First-principles data

- rearranged form of amorphous SiO2 with OH, recoil ejection of O from the surface, kick along the outward normal to the O atom, which has 2 O-Si bonds to the surface and lies 1.59 Å below the highest atom, 1.45 nm² cell at 0 K, one trajectory after a recoil of 12.58 eV: r2SCAN molecular dynamics (remark: a learned potential made the glass) spin moment inside the atomic spheres of the oxygen at 56.79 fs 1.48 μB, spin moment inside the atomic spheres of the oxygen at 68.79 fs 1.56 μB, spin moment inside the atomic spheres of the oxygen at 82.29 fs 1.57 μB, spin moment inside the atomic spheres of the oxygen at 94.29 fs 1.57 μB